Computed values

| formula | system | method | remark | EA_ad (anion is a loosely bound fragment complex) [eV] |
|---|---|---|---|---|
| gaseous GeH(OH2) | name: aquahydridogermanium | ωB97M-V//ωB97X-D3(BJ) | not checked against measurements | 1.03 |